At the HSE06 (relaxed in HSE06) level, interstitial oxygen in amorphous indium gallium oxide (In:Ga = 1:1) (site average) (remark: a learned potential made the glass; not checked against measurements, and a related check on crystals missed) shows a (0/−1) charge transition level below the CBM of 0.64 eV, a (−1/−2) charge transition level below the CBM of 1.30 eV, a (0/−2) charge transition level above the VBM of 1.73 eV, a (0/−1) charge transition level above the VBM of 2.06 eV and a (−1/−2) charge transition level above the VBM of 1.40 eV. At the HSE06 (relaxed in HSE06) level, H_i in a-In-Ga-Zn-O (In:Ga:Zn = 2:1:3) (162-atom cell, configuration 4) (remark: a learned potential made the glass; not checked against measurements; the RPA puts such levels lower in energy) shows a charge transition level ε(+1/-1) below the CBM using the lowest-energy site of each charge state (-1 state restricted to the hydride) of -1.04 eV and an EC − ε(+1/-1) with each charge state at its lowest-energy site of -0.67 eV.